Calculated properties

Compound; System; Method; Result
aqueous AlCl2(H2O)-PH2; before any attack on the bond shown by the dash; ωB97M-V/SMD//B3LYP-D4; "Al–P(leaving group) Wiberg bond index 0.88; IAO atomic charge at the Al centre 1.02 e; IAO charge on the leaving P -0.32 e; E(HOMO) -9.093 eV; E(LUMO) (may correspond to a diffuse state) 0.483 eV"
aqueous OH⁻ cleavage transition state of the Al-P bond in the AlCl₂(H₂O)-PH₂ cluster model of AlP; "3 further explicit waters, etchant at 1 mol/L, hydrolysis; at this point: Al-P breaks and H transfer"; ωB97M-V/SMD//B3LYP-D4; "Al–P(leaving group) Wiberg bond index 0.29; IAO atomic charge at the Al centre 1.15 e; IAO charge on the leaving P -0.63 e"